Simulation summary

Q: What does HSE06 give for an aluminum atom occupying a carbon lattice site in 4H-carborundum (global-minimum configuration found for each charge state) (remark: the same atoms are lower as another defect; the spin is unsure; it may have changed its form; not checked against measurements)?
A: The (+1/0) charge transition level above the VBM at -1% strain under uniaxial stress along [100], most favorable defect orientation is 1.335 eV.